DFT results

compound  case  theory  remark  core-level C 1s binding-energy shift (relative to C bonded to 2 H, N and C in gaseous Hf(NEt2)4) [eV]
amorphous SiO2 with 4.1 OH per nm²  C atom (in C8H20HfN2; bonded to 2 H, N and C; one of 4 alike) of the adsorbed product of the step O-H* + O-Hf(NEt2)3* → (O)2Hf(NEt2)2* + HNEt2 (earlier: Hf(NEt2)4 binds at O-H and loses NEt2 as HNEt2), coverage 0.69 per nm²  PBEsol ΔSCF on r2SCAN+rVV10 geometries  not checked against measurements; one small patch, and a learned potential made the glass; the surface is metastable, as it has a lower form; the product may have lower forms  -0.07